DFT results

According to SOGGA, Zr$_{2}$IrNi$_{3}$Si$_{4}$ [No. 115] has a density of states within about 0.4 eV of the Fermi level of 0.423 states/eV per atom.

According to GGA-PBEsol, NbVCrCo [No. 139] has a density of states within about 0.4 eV of the Fermi level of 0.980 states/eV per atom, a spin polarisation near the Fermi level of 14.09 %, a shear modulus (Hill average) of 63.47 GPa, a Young's modulus (Hill average) of 173.3 GPa, a highest zone-centre vibration of the computed cell of 300.7 cm⁻¹ and a largest spin moment on one atom of 0.768 μB.